Relaxed structures from a DFT study of a regular Sn-O bond near the interface of amorphous SiO2 on rutile SnO2(101)

They can include metastable forms and reference structures, such as a clean host or a free molecule. Learned potentials proposed many of the starting structures, and made any amorphous part.

A reaction's end (H2O180Si40Sn50), relaxed in HSE06:
272
Lattice="12.4198 0 0 1.6496 10.9909 0 0 0 26.076" pbc="T T T"
O 2.295 5.224 0.064
O 4.995 1.377 0.269
O 7.273 2.283 0.279
O 8.548 7.909 0.363
O 5.979 6.466 0.469
O 2.171 0.174 0.603
O 10.808 8.764 0.735
Sn 0.298 1.284 0.767
O 13.864 10.29 0.844
Sn 1.145 6.415 1.085
Sn 6.627 8.173 1.19
Sn 6.728 0.456 1.273
Sn 3.234 1.719 1.335
Sn 8.498 3.683 1.327
Sn 5.068 5.008 1.323
Sn 10.135 6.865 1.274
Sn 3.221 9.363 1.27
Sn 11.958 10.342 1.363
O 10.891 1.229 1.884
O 3.817 3.494 2.086
O 6.666 4.095 2.144
O 8.961 5.492 2.111
O 11.858 6.3 2.07
O 2.002 7.872 2.069
O 4.822 8.536 2.13
O 7.27 9.969 2.106
O 10.119 10.826 2.17
O 1.305 1.968 2.328
O 6.193 1.353 3.032
O 8.663 2.709 3.035
O 1.567 5.176 2.954
O 3.477 0.73 3.114
O 11.381 3.639 3.076
O 4.375 5.81 3.053
O 6.899 7.299 3.098
O 9.681 7.877 3.068
O 12.181 9.416 3.132
O 2.71 10.106 3.204
Sn 10.501 2.061 3.817
Sn 6.816 3.122 3.934
Sn 3.198 4.316 3.873
Sn 12.168 5.26 3.87
Sn 5.045 7.573 3.929
Sn 10.305 9.697 3.923
Sn 6.767 10.814 3.932
Sn 1.612 0.929 4.015
Sn 8.557 6.436 3.96
Sn 1.503 8.646 3.952
O 9.319 0.518 4.693
O 12.109 1.155 4.739
O 4.939 3.427 4.718
O 12.755 7.118 4.71
O 3.167 7.774 4.745
O 8.453 9.966 4.745
O 2.155 2.778 4.777
O 7.429 4.918 4.754
O 10.28 5.652 4.751
O 5.605 9.353 4.78
O 4.614 0.677 5.741
O 7.051 2.187 5.709
O 9.906 2.856 5.673
O 12.4 4.43 5.743
O 2.786 5.104 5.73
O 5.259 6.623 5.74
O 10.556 8.78 5.741
O 1.802 0.047 5.825
O 8.069 7.263 5.769
O 13.41 9.445 5.772
Sn 8.784 1.343 6.483
Sn 5.177 2.495 6.549
Sn 10.515 4.64 6.506
Sn 12.254 7.919 6.535
Sn 12.325 0.277 6.589
Sn 1.653 3.607 6.59
Sn 6.922 5.76 6.576
Sn 3.389 6.885 6.576
Sn 8.696 9.035 6.587
Sn 5.139 10.175 6.623
O 8.639 4.921 7.345
O 10.45 0.505 7.382
O 0.511 2.082 7.408
O 3.333 2.766 7.428
O 5.779 4.281 7.411
O 11.125 6.431 7.402
O 1.515 7.123 7.409
O 3.968 8.673 7.417
O 6.834 9.319 7.413
O 9.296 10.829 7.354
O 5.423 1.518 8.33
O 8.227 2.169 8.275
O 10.743 3.691 8.311
O 2.96 0.013 8.415
O 1.14 4.442 8.396
O 3.609 5.961 8.391
O 6.458 6.621 8.381
O 8.95 8.117 8.417
O 11.778 8.761 8.387
O 1.794 10.351 8.423
Sn 8.876 3.929 9.091
Sn 7.12 0.664 9.162
Sn 3.596 1.828 9.239
Sn 12.457 2.91 9.225
Sn 5.286 5.169 9.238
Sn 10.655 7.272 9.199
Sn 7.054 8.402 9.24
Sn 12.329 10.57 9.199
Sn 1.759 6.241 9.251
Sn 3.478 9.495 9.266
O 11.309 1.355 10.041
O 7.052 4.371 9.99
O 9.552 5.725 10.009
O 5.175 8.649 10.046
O 10.473 10.811 10.046
O 1.74 2.124 10.108
O 4.303 3.593 10.147
O 2.298 8.037 10.117
O 7.714 10.153 10.06
O 12.326 6.515 10.18
O 8.968 2.818 10.775
O 3.777 0.75 10.929
O 6.442 1.567 10.861
O 11.766 3.805 10.909
O 2.03 5.17 10.958
O 4.781 6.038 11.014
O 7.335 7.435 11.018
O 12.547 9.64 11.049
O 10.093 8.095 11.095
O 2.955 10.335 11.111
Sn 7.092 3.258 11.649
Sn 8.981 6.553 11.726
Sn 10.647 2.205 11.751
H 9.765 4.375 11.806
Sn 2.01 1.072 11.903
Sn 3.705 4.494 11.94
Sn 12.637 5.425 11.908
Sn 5.423 7.829 11.944
Sn 10.708 9.864 11.89
Sn 7.072 10.982 11.886
Sn 1.764 8.933 11.986
H 9.593 4.28 12.513
O 12.642 1.645 12.598
O 9.599 0.747 12.748
O 7.828 5.326 12.714
O 3.494 8.055 12.743
O 6.238 9.434 12.661
O 9.022 10.76 12.684
O 3.196 2.753 12.81
O 5.658 4.182 12.807
O 10.806 6.019 12.902
O 1.242 7.044 12.895
O 0.888 4.146 13.221
O 7.834 2.555 13.282
O 5.276 1.232 13.439
Si 8.118 1.01 13.526
O 10.887 3.074 13.517
O 3.335 5.48 13.6
O 5.815 6.814 13.595
O 2.686 0.548 13.698
Si 12.472 2.872 13.715
Si 6.464 5.383 13.654
Si 2.733 6.935 13.709
O 11.113 9.233 13.706
O 13.681 9.655 13.79
Si 3.822 1.673 13.961
Si 10.615 5.664 14.52
Si 12.35 9.552 14.703
O 9.428 4.66 14.909
O 7.908 0.804 15.084
O 0.43 2.408 15.179
O 6.842 4.995 15.161
O 12.027 5.213 15.177
O 10.19 7.07 15.165
O 2.773 7.48 15.217
O 3.938 2.186 15.492
O 12.168 10.855 15.671
O 12.274 8.399 15.891
Si 8.202 4.627 15.968
Si 7.623 1.557 16.497
O 8.023 3.128 16.523
Si 11.009 7.593 16.467
Si 12.492 2.363 16.738
Si 12.571 5.307 16.724
Si 2.785 6.993 16.756
O 6.07 1.363 16.91
Si 4.665 2.183 16.946
O 1.592 5.937 16.896
Si 10.226 0.472 17.143
O 11.012 1.885 17.13
O 8.524 5.729 17.102
O 4.08 6.107 17.112
O 1.16 1.339 17.283
O 5.091 3.701 17.308
O 12.603 3.847 17.371
O 11.536 6.346 17.385
O 9.856 8.168 17.425
O 8.664 0.778 17.457
O 2.666 8.264 17.765
Si 8.852 7.024 18.032
O 3.648 1.583 18.07
Si 4.742 5.039 18.117
O 7.525 7.873 18.291
O 12.4 10.558 18.384
Si 2.152 1.119 18.515
O 5.084 8.34 18.58
O 5.996 5.813 18.789
O 3.751 10.537 18.843
Si 3.639 8.94 18.891
Si 6.242 7.389 19.11
O 3.819 4.559 19.354
O 9.386 6.457 19.43
O 1.533 2.001 19.741
Si 12.457 10.607 19.998
O 3.223 8.53 20.393
O 12.103 0.437 20.508
O 9.504 0.361 20.609
O 12.543 9.111 20.567
O 6.429 7.58 20.696
Si 0.408 1.814 20.909
Si 3.886 4.618 20.959
Si 9.768 6.343 20.974
O 11.714 2.978 21.22
O 11.219 6.957 21.228
O 9.816 4.792 21.35
O 1.393 6.938 21.306
O 3.922 6.162 21.395
O 7.946 9.615 21.429
O 2.537 3.908 21.471
Si 2.924 7.418 21.523
Si 12.497 7.837 21.543
O 5.764 1.276 21.667
O 5.137 3.826 21.661
Si 7.442 8.11 21.824
O 8.695 7.105 21.903
Si 9.322 0.86 22.138
Si 10.483 3.571 22.127
O 9.31 2.462 22.246
O 1.243 1.765 22.305
Si 8.062 10.938 22.349
Si 5.185 2.485 22.578
O 7.96 0.237 22.717
Si 2.283 2.926 22.717
O 10.64 0.383 22.949
O 3.065 7.999 23.002
O 3.681 2.239 23.145
O 12.482 8.295 23.095
O 6.697 8.181 23.258
O 10.885 4.075 23.631
O 4.682 9.875 23.735
O 7.189 10.676 23.681
O 6.114 2.491 23.927
O 1.71 3.917 23.853
O 2.111 10.276 23.887
Si 3.275 9.162 24.091
Si 6.193 9.473 24.127
Si 11.521 0.041 24.241
O 10.288 8.415 24.424
Si 11.94 8.388 24.596
O 11.778 1.366 25.124
O 12.186 9.99 25.091
Si 10.802 4.407 25.216
Si 1.485 4.002 25.425
Si 5.847 2.569 25.512
O 10.323 5.882 25.628
O 12.722 7.386 25.582
O 3.251 8.508 25.565
O 5.096 3.946 25.749
Si 9.541 9.009 25.723
O 6.278 9.28 25.698
O 9.049 10.509 25.733
O 12.336 4.227 25.811
O 1.902 2.568 26.042
O 9.786 3.394 25.995

A reaction's end (H2O180Si40Sn50), relaxed in HSE06:
272
Lattice="12.4198 0 0 1.6496 10.9909 0 0 0 26.076" pbc="T T T"
O 2.276 5.242 0.037
O 4.994 1.397 0.275
O 7.275 2.301 0.277
O 8.553 7.931 0.361
O 5.991 6.484 0.47
O 2.178 0.2 0.603
O 10.809 8.79 0.735
Sn 0.3 1.311 0.772
O 13.871 10.318 0.853
Sn 1.16 6.436 1.089
Sn 6.635 8.193 1.19
Sn 6.734 0.483 1.279
Sn 3.235 1.746 1.336
Sn 8.504 3.709 1.321
Sn 5.08 5.026 1.32
Sn 10.144 6.885 1.263
Sn 3.229 9.39 1.273
Sn 11.962 10.369 1.363
O 10.893 1.258 1.882
O 3.82 3.523 2.08
O 6.675 4.113 2.142
O 8.967 5.519 2.104
O 11.865 6.315 2.06
O 2.012 7.897 2.072
O 4.831 8.563 2.129
O 7.27 9.998 2.102
O 10.125 10.853 2.173
O 1.312 1.991 2.333
O 1.578 5.204 2.948
O 6.205 1.379 3.041
O 8.673 2.738 3.03
O 4.387 5.837 3.049
O 3.486 0.76 3.118
O 11.395 3.661 3.074
O 6.908 7.332 3.098
O 9.693 7.908 3.062
O 12.187 9.448 3.134
O 2.721 10.132 3.208
Sn 10.509 2.087 3.819
Sn 6.832 3.151 3.938
Sn 3.212 4.345 3.872
Sn 12.176 5.287 3.863
Sn 5.053 7.605 3.928
Sn 10.311 9.729 3.929
Sn 6.774 10.843 3.935
Sn 1.622 0.955 4.019
Sn 8.569 6.473 3.957
Sn 1.511 8.674 3.951
O 9.322 0.551 4.701
O 12.119 1.181 4.74
O 4.95 3.452 4.713
O 7.435 4.956 4.742
O 10.291 5.681 4.738
O 12.76 7.148 4.703
O 3.176 7.804 4.745
O 2.17 2.806 4.777
O 5.614 9.385 4.787
O 8.457 9.998 4.75
O 4.627 0.71 5.75
O 7.066 2.232 5.724
O 9.918 2.887 5.669
O 12.413 4.459 5.736
O 2.801 5.135 5.728
O 5.271 6.659 5.737
O 10.559 8.82 5.747
O 1.815 0.075 5.829
O 8.082 7.301 5.769
O 13.418 9.475 5.771
Sn 8.797 1.385 6.498
Sn 10.526 4.678 6.497
Sn 12.257 7.952 6.53
Sn 12.336 0.301 6.588
Sn 5.185 2.531 6.551
Sn 1.666 3.639 6.586
Sn 6.937 5.794 6.569
Sn 3.404 6.918 6.574
Sn 8.696 9.078 6.599
Sn 5.153 10.209 6.635
O 8.645 4.933 7.314
O 10.463 0.54 7.384
O 0.533 2.103 7.402
O 3.344 2.802 7.439
O 5.777 4.323 7.394
O 11.134 6.47 7.389
O 1.526 7.156 7.395
O 3.977 8.709 7.423
O 6.838 9.355 7.438
O 9.296 10.881 7.364
O 5.436 1.566 8.344
O 8.277 2.2 8.32
O 10.76 3.711 8.289
O 2.968 0.057 8.427
O 1.15 4.467 8.389
O 3.622 5.995 8.389
O 6.47 6.658 8.374
O 8.955 8.178 8.429
O 11.786 8.802 8.383
O 1.803 10.388 8.427
Sn 8.907 3.992 9.091
Sn 7.123 0.716 9.178
Sn 12.453 2.934 9.203
Sn 5.31 5.205 9.23
Sn 1.763 6.276 9.231
Sn 10.664 7.312 9.2
Sn 12.333 10.609 9.201
Sn 3.612 1.872 9.251
Sn 7.066 8.423 9.272
Sn 3.487 9.534 9.27
O 7.055 4.365 9.943
O 9.571 5.772 9.908
O 11.315 1.385 10.053
O 1.742 2.17 10.12
O 2.301 8.077 10.105
O 5.179 8.697 10.067
O 7.722 10.198 10.083
O 10.473 10.851 10.053
O 4.326 3.644 10.16
O 12.348 6.546 10.164
O 3.775 0.804 10.948
O 6.48 1.648 10.89
O 9.073 2.996 10.862
O 11.81 3.814 10.902
O 2.05 5.207 10.932
O 4.773 6.1 11.005
O 7.297 7.386 11.03
O 12.525 9.655 11.038
O 10.076 8.065 11.108
O 2.924 10.384 11.116
Sn 7.184 3.346 11.675
Sn 8.972 6.467 11.722
Sn 10.69 2.273 11.776
Sn 5.435 0.052 11.893
Sn 1.971 1.121 11.879
Sn 3.725 4.592 11.92
Sn 12.66 5.433 11.884
Sn 10.676 9.86 11.863
Sn 5.418 7.879 11.975
Sn 1.739 8.942 11.963
H 8.463 4.85 12.066
O 12.572 1.725 12.638
O 3.456 8.104 12.733
O 6.236 9.495 12.658
O 9.043 10.804 12.668
O 9.64 0.814 12.779
O 3.36 2.85 12.797
O 6.094 4.615 12.815
O 10.796 5.745 12.778
O 1.235 7.045 12.886
O 1.016 4.145 13.183
O 7.806 2.561 13.322
Si 8.141 1.028 13.537
O 5.284 1.225 13.493
O 10.955 3.364 13.536
O 3.336 5.508 13.595
O 8.048 6.594 13.614
O 2.63 0.687 13.68
Si 2.731 6.964 13.706
O 11.026 9.21 13.674
Si 12.543 2.966 13.769
O 5.564 6.973 13.751
O 13.612 9.635 13.762
Si 6.554 5.76 13.92
Si 3.839 1.74 13.956
Si 10.597 5.088 14.34
H 8.72 6.752 14.338
Si 12.286 9.441 14.666
O 9.267 4.37 14.931
O 10.196 6.619 14.989
O 7.917 0.779 15.091
O 0.418 2.314 15.177
O 12.007 4.877 15.172
O 2.747 7.467 15.229
O 6.801 5.129 15.371
O 3.91 2.205 15.504
O 12.21 8.162 15.7
O 12.102 10.663 15.724
Si 8.141 4.513 16.078
Si 10.958 7.316 16.241
Si 7.549 1.45 16.524
O 7.848 3.038 16.625
Si 12.45 2.235 16.737
Si 12.565 5.127 16.698
Si 2.754 6.889 16.737
O 1.574 5.803 16.806
O 5.989 1.222 16.898
Si 4.62 2.104 16.962
O 10.941 1.786 17.051
O 4.059 6.004 17.073
O 9.807 7.996 17.139
Si 10.164 0.364 17.151
O 8.614 5.544 17.223
O 1.074 1.17 17.287
O 11.511 6.184 17.285
O 5.076 3.595 17.389
O 12.618 3.696 17.415
O 8.603 0.675 17.476
O 2.629 8.123 17.794
O 3.575 1.491 18.048
Si 8.897 6.947 17.997
Si 4.726 4.976 18.118
O 7.546 7.771 18.227
O 12.375 10.508 18.412
Si 2.093 1.008 18.511
O 5.084 8.269 18.512
O 5.992 5.755 18.761
O 3.715 10.429 18.849
Si 3.629 8.829 18.878
Si 6.251 7.333 19.056
O 3.785 4.581 19.369
O 9.53 6.601 19.424
O 1.494 1.914 19.728
Si 12.432 10.553 20.023
O 3.259 8.423 20.39
O 12.081 0.371 20.542
O 9.487 0.325 20.625
O 6.433 7.566 20.638
O 12.502 9.051 20.577
Si 0.382 1.76 20.914
Si 3.868 4.579 20.973
Si 9.785 6.338 20.979
O 11.692 2.933 21.208
O 9.804 4.76 21.253
O 2.52 3.842 21.447
O 1.389 6.909 21.354
O 11.219 6.903 21.386
O 7.962 9.579 21.419
O 3.909 6.098 21.485
O 5.125 3.774 21.646
Si 2.927 7.369 21.562
Si 12.499 7.812 21.6
O 5.761 1.237 21.663
Si 7.425 8.08 21.794
O 8.657 7.049 21.885
Si 9.309 0.852 22.145
Si 10.457 3.563 22.088
O 9.281 2.457 22.223
O 1.22 1.729 22.309
Si 8.067 10.903 22.343
Si 5.173 2.443 22.574
O 7.956 0.219 22.728
Si 2.27 2.884 22.711
O 10.632 0.404 22.963
O 3.061 8.004 23.017
O 3.668 2.195 23.138
O 12.516 8.336 23.128
O 6.655 8.159 23.215
O 10.84 4.104 23.587
O 4.675 9.881 23.729
O 7.196 10.638 23.672
O 1.715 3.898 23.836
O 6.098 2.472 23.924
O 2.107 10.291 23.896
Si 3.269 9.174 24.097
Si 6.182 9.45 24.108
Si 11.522 0.064 24.249
O 10.294 8.445 24.425
Si 11.943 8.419 24.619
O 11.785 1.391 25.125
O 12.185 10.024 25.112
Si 10.784 4.43 25.18
Si 1.471 4.015 25.404
Si 5.848 2.582 25.51
O 10.321 5.907 25.61
O 12.722 7.415 25.604
O 3.248 8.525 25.573
O 5.109 3.965 25.741
Si 9.541 9.036 25.724
O 6.274 9.262 25.678
O 9.046 10.534 25.737
O 12.318 4.235 25.762
O 1.891 2.593 26.049
O 9.768 3.421 25.967
